Task: estimate the PBE+U result for strontium calcium iron oxide (Sr₂Ca₂Fe₉O₁₇) (C2).
Answer: magnetic moment 0.47 μB/atom

Q: What does DFT (PBEsol) give for FeCo3Ni3Ge (P4mm) (-1.2% uniaxial strain along [100])?
A: The magnetic moment is 0.93 μB/atom.

Task: estimate the DFT (PBEsol) result for the Fe-Co-Ni compound Fe₂CoNi₂ (I4mm) (-3.6% [001] uniaxial strain, lateral dimensions fixed).
Answer: magnetic moment 1.46 μB/atom

Task: estimate the DFT-LDA result for cobalt fluoride (CoF₂) (P4₂/mnm).
Answer: magnetic moment 0.00 μB/atom

Task: estimate the DFT-LDA result for Sr₃Fe₂O₅Br₂ (I4/mmm).
Answer: magnetic moment 0.57 μB/atom

Task: estimate the r2SCAN meta-GGA result for Ba2TiRuO6 (Fm-3m) (started as Fm-3m).
Answer: magnetic moment 0.20 μB/atom

Q: What does DFT (PBEsol) give for the Mo-Co-Ni compound MoCoNi₂ (F4̄3m) (remark: doubtful)?
A: The magnetic moment is 0.14 μB/atom.

Q: What does DFT (PBEsol) give for the Ru-Ir-Co compound Ru₃Ir₂Co (C2/m) (biaxially strained by -0.5% in the (100) plane) (remark: doubtful)?
A: The magnetic moment is 0.05 μB/atom.